Simulation summary

| crystal | system | method | remark | result |
|---|---|---|---|---|
| gaseous ClF2⁻ | singlet, anion of: chlorine difluoride | ωB97X-D3(BJ) | - | q<sub>Hirshfeld</sub>(Cl) -0.14 e; Hirshfeld charge q(F) per atom -0.43 e |
| gaseous C6H5Cl | name: chlorobenzene | ωB97X-D3(BJ) | - | q<sub>Hirshfeld</sub>(Cl) -0.02 e; Hirshfeld charge of the C atom with no attached H -0.02 e; Hirshfeld (stockholder) charge of each CH group 0.00 e |
| gaseous C6H5Cl⁻ | doublet, much stretched, anion of: chlorobenzene | ωB97X-D3(BJ) | the ion is at best metastable | q<sub>Hirshfeld</sub>(Cl) -0.67 e; Hirshfeld spin population on the Cl atom 0.23 |
| gaseous C2H5Cl⁻ | doublet, in loosely held pieces, anion of: chloroethane | ωB97X-D3(BJ) | - | q<sub>Hirshfeld</sub>(Cl) -0.87 e; Hirshfeld spin population on the Cl atom 0.01 |